DFT results

Compound; Space group; System; Functional; Result
TmLuCl6 (01-12) surface; R-3; -; r2SCAN; energy of adsorption of CO using the density functional chosen for this attempt -0.64 eV
LiMg4RhF12 (310) surface; P21212; -; r2SCAN; "energy of adsorption of CO using the density functional chosen for this attempt -2.66 eV; bond length of adsorbed CO 1.129 angstrom"
LuYCl6; Fdd2; (010) surface; r2SCAN; energy of adsorption of CO using the density functional chosen for this attempt -0.55 eV
AgCr2F7 (010) surface; Pnma; -; r2SCAN; "energy of adsorption of CO using the density functional chosen for this attempt -1.00 eV; bond length of adsorbed CO 1.129 angstrom"
MgAlF5; C2/c; (10-2) surface; r2SCAN; energy of adsorption of CO using the density functional chosen for this attempt -0.46 eV
Ag3ScIn2Te6 (110) surface; I-42d; slab: large; r2SCAN+rVV10; energy of adsorption of CO using the density functional chosen for this attempt -0.79 eV
Al4RhF15 (11-20) surface; R-3c; -; r2SCAN; "energy of adsorption of CO using the density functional chosen for this attempt -2.69 eV; bond length of adsorbed CO 1.126 angstrom"
Y2AlCr2F15 (10-110) surface; R-3c; -; r2SCAN; "energy of adsorption of CO using the density functional chosen for this attempt -1.11 eV; bond length of adsorbed CO 1.118 angstrom"
LuInF6 (010) surface; P21/m; -; r2SCAN; energy of adsorption of CO using the density functional chosen for this attempt -0.38 eV
MgInF5 (11-2) surface; C2/c; -; r2SCAN; energy of adsorption of CO using the density functional chosen for this attempt -0.38 eV
CaTb6PtI12 (11-20) surface; R-3; -; r2SCAN+rVV10; "energy of adsorption of CO using the density functional chosen for this attempt -0.59 eV; bond length of adsorbed CO 1.128 angstrom"
LuZrF7; P21; (001) surface; r2SCAN; energy of adsorption of CO using the density functional chosen for this attempt -0.30 eV